Calculated properties

TlBiF4 (space group R-3m) was studied in rSCAN, where its theoretical lowest direct bandgap equals 4.311 eV.

Rb2Mg2AsSb (space group P4mm) was studied in DFT-r2SCAN (remark: doubtful), where its average lattice thermal conductivity at 300 K equals 2.442 W/(m·K), its κ_L (⊥ c, 300 K) equals 3.202 W/(m·K), its lattice contribution to the c-axis thermal conductivity at 300 K equals 0.921 W/(m·K) and its average lattice thermal conductivity of the isotopically pure crystal at 300 K equals 2.476 W/(m·K).

Bi3O4Br (space group P4/mmm) was studied in DFT-PBEsol, where its bulk modulus K equals 68 GPa.

Sr2Ir2SnSi (space group P4mm) was studied in DFT-HSE06 (remark: doubtful: it relaxed to a cell whose proportions differ from the given one's by over 8%), where its theoretical band gap equals 0.00 eV.

Within DFT-r2SCAN, Ag2TaPO6 (space group P-1) is found to have a theoretical band gap of 2.51 eV.

Ni2Ge (dinickel germanide) (space group P63/mmc) (+1% biaxial strain in the (11-20) plane, other dimensions held) was studied in DFT-r2SCAN, where its DOS within ~0.2 eV of E_F equals 0.601 states/eV per atom, its elastic strain energy equals 2.974 meV atom⁻¹ and its average in-plane stress (σ_xx + σ_yy)/2 (tensile > 0) equals 3.894 GPa.

AlSiP (space group P3m1) (-4.5% uniaxial strain along [0001], other dimensions held) was studied in DFT (LDA), where its elastic strain energy equals 23.90 meV atom⁻¹ and its uniaxial stress σ (positive in tension) equals -8.667 GPa.

Within DFT-PBEsol, BaSrLuAsO6 (space group F-43m) (remark: without LO-TO splitting) is found to have a top zone-centre optical mode of 759 1/cm.

Hf3ZrZn2N2 (space group Cm) was studied in DFT-HSE06, where its volume per atom equals 15.7 Å³ per atom.

CdHgZn2S4 (space group Cm) (at 4 GPa) was studied in DFT (LDA), where its volume per atom equals 20.4 Å³ per atom.

LaCu2Al3 (space group P6/mmm) was studied in DFT-PBEsol, where its enthalpy of formation equals -0.45 eV per atom.

Hf3VN (space group Pm-3m) (on the lattice of Hf3TiN) was studied in rSCAN, where its DOS within ~0.2 eV of E_F equals 0.709 states/eV per atom and its maximum local spin moment equals 0.002 μB.

CaGeP2 (space group I-42d) was studied in DFT-HSE06, where its enthalpy of formation equals -0.59 eV per atom.

ZrNi6Al (space group P4/mmm) (at 8 GPa) was studied in EAM (force field), where its lowest zone-centre optic mode frequency (negative when imaginary) equals 132.4 1/cm.

Within optB88-vdW, Hf2TiCN2 (space group I4/mmm) (on the lattice of Hf2ZrCN2) is found to have a DOS within ~0.2 eV of E_F of 0.306 states/eV per atom.

Within PBEsol0, In2Al2PAs3 (space group P-4m2) is found to have a theoretical band gap of 2.29 eV.

MgAg2TiSe4 (space group I-4) was studied in DFT-HSE06, where its theoretical band gap equals 2.09 eV.

Cs2HgTe2 (space group I4/mmm) was studied in HSEsol, where its theoretical band gap equals 2.35 eV.

MgZn5Te6 (space group P3m1) (+1.6% biaxial strain in the (10-10) plane) was studied in DFT-PBEsol (remark: without LO-TO splitting), where its top zone-centre optical mode equals 278 1/cm.

Cd3SnS4 (space group P4/mmm) (on the lattice of Pb3SnS4) was studied in DFT-PBEsol, where its theoretical band gap equals 0.00 eV.

Within DFT-HSE06, Nb5Ni (space group Cmmm) (at 20 GPa) is found to have a DOS within ~0.2 eV of E_F of 0.659 states/eV per atom.

Within DFT-HSE06, La2AsO2 (space group I4/mmm) is found to have a DOS within ~0.2 eV of E_F of 0.179 states/eV per atom, a Hill-averaged shear modulus G_H of 25.84 GPa, an aggregate Young's modulus Y (VRH) of 68.81 GPa, a c11 of 116.5 GPa, a c12 of 65.56 GPa and a c13 of 34.53 GPa.

SrZrP2O8 (space group P-3) was studied in HISS+SOC, where its theoretical band gap equals 6.46 eV.

CuAl2-type In2Cu (space group I4/mcm) was studied in HISS, where its DOS within ~0.2 eV of E_F equals 0.259 states/eV per atom.